First-principles data

* Ti₆CN₃ in P2₁/m: DFT-r2SCAN average QTAIM charge of Ti 1.28 e, average QTAIM charge of C -2.06 e, average QTAIM charge of N -1.88 e
* NbPdGa₂ in P4/mmm: DFT-r2SCAN reflectivity at 450 nm 49 %, reflectivity at 550 nm 53 %, reflectivity at 633 nm 53 %, reflectivity at 650 nm 53 %
* ZrSb(PO₄)₃ in R3c: DFT-r2SCAN unsigned quadrupole coupling constant (QCC) of Sb 5.81 MHz, highest ν_NQR(Sb) 1.74 MHz, Vzz(P) -2.63 ×10²¹ V/m², electric field gradient asymmetry η at the phosphorus nucleus 0.62
* BaYAg2 in P4/mmm: DFT-r2SCAN bulk modulus 42 GPa
* PdV₄S₈ in P6₃/mmc: DFT-r2SCAN ρλ along the worst axis 53.4 ×10⁻¹⁶ Ω m²
* CaMn₃Ge₂ in P6₃/mmc: DFT-r2SCAN imaginary dielectric function ε2 (interband only) at 3 eV 9.5, imaginary dielectric function ε2 (interband only) at 5 eV 8.5
* TmCo₄B₄ in P4₂/nmc: DFT-r2SCAN bulk modulus 241 GPa
* K4Mn2O7 in C2/m: r²SCAN+U per-atom electron population of the occupied K(3p) states 6.0, centroid of the occupied K 3p PDOS (E_VBM = 0) -12.49 eV, per-atom electron population of the occupied Mn(3d) states 4.8, centroid of the occupied Mn 3d PDOS (E_VBM = 0) -4.29 eV, per-atom electron population of the occupied O(2p) states 4.9, centroid of the occupied O 2p PDOS (E_VBM = 0) -2.75 eV
* MgPtCu₂ in I4̄m2: DFT-r2SCAN plasma frequency 6.85 eV, root-mean-square Fermi velocity 9.96 ×10⁵ m/s, ρ·λ 10.6 ×10⁻¹⁶ Ω m², min. plasma freq. 6.22 eV, max. plasma freq. 7.96 eV, ρ × λ (best axis) 7.75 ×10⁻¹⁶ Ω m²
* La₂MnPt₃Ga₄ in P4̄m2: DFT-r2SCAN Fermi-level density of states 0.62 per eV per atom
* SmCu₂Sn₂ in P4/nmm: DFT-r2SCAN wavelength of the dip in reflectivity 700 nm, dip reflectance 51 %
* Ga₂Te₂S in Cc: r²SCAN+rVV10 mean Bader basin volume V_Bader of Ga 16.3 Å3, mean Bader basin volume V_Bader of Te 38.9 Å3, mean Bader basin volume V_Bader of S 32.4 Å3
* Cs₄B₉Se₉ in P1̄: r²SCAN+rVV10 m*h (2° off [011̄]) 0.98 mₑ, m*h (12° off [111]) 2.0 mₑ, m*h (13° off [11̄1̄]) 4.9 mₑ
* Ni₂IrSe₄ in Imma: DFT-r2SCAN Fermi-level density of states 0.56 per eV per atom
* Sr₆ZnRu₂O₁₂ in C2/m: DFT-r2SCAN bulk modulus 124 GPa
* Mg₅MnSb₄ in P3m1: r²SCAN+rVV10 conduction-band effective mass parallel to the ab plane 0.43 mₑ, electron mass parallel to the c-axis 0.36 mₑ
* Ni₃VO₄(AsO₄) in C2/m: r²SCAN+U bandgap pressure coefficient αP -8.1 meV/GPa, calculated hydrostatic deformation potential of the gap (dE_g/dlnV) 1.19 eV, calculated derivative of the smallest direct gap with respect to ln V 0.75 eV, d ln μ/d ln V of the magnetic moment μ 0.05, B 147 GPa
* Sr₂Ni₃PtGe₄ in P4̄m2: DFT-r2SCAN E_form -0.57 eV per atom
* Cu2AuAlSe4 in I-42m: DFT-r2SCAN per-atom electron population of the occupied Cu(3d) states 9.6, EF-referenced center of mass of the occupied Cu 3d partial DOS -2.29 eV, per-atom electron population of the occupied Au(5d) states 9.6, EF-referenced center of mass of the occupied Au 5d partial DOS -3.71 eV, per-atom electron population of the occupied Al(3p) states 1.7, per-atom electron population of the occupied Se(4p) states 4.7
* V₄GeC₂As in P6̄m2: DFT-r2SCAN absorption cross section per unit volume of a small sphere in water from 400 to 700 nm 15 μm²/μm³, absorption cross section per unit volume of a small sphere in water from 700 to 1350 nm 4.7 μm²/μm³
* Pt₃Cu₂Ga in Cmmm: DFT-r2SCAN second-order elastic constant C44 81.2 GPa, second-order elastic constant C55 88.4 GPa, second-order elastic constant C66 99.2 GPa
* LiNi₃Ge in Cmcm: DFT-r2SCAN absorption cross section per unit volume of a small sphere in water from 400 to 700 nm 21 μm²/μm³, absorption cross section per unit volume of a small sphere in water from 700 to 1350 nm 5.5 μm²/μm³
* Zr₆Fe₂Al in Immm: DFT-r2SCAN mean Bader basin volume V_Bader of Zr 19.0 Å3, mean Bader basin volume V_Bader of Fe 21.1 Å3, mean Bader basin volume V_Bader of Al 24.7 Å3
* CaPbHgO4 in P2/m: DFT-r2SCAN electron density-of-states effective mass 0.24 mₑ, conduction-band effective DOS at 300 K 2.9e+18 cm⁻³, energy of the next conduction band above the lowest one 1.96 eV, hole mass 3.4 mₑ, mdh* 3.3 mₑ, effective density of states at the valence band edge at 300 K 1.5e+20 cm⁻³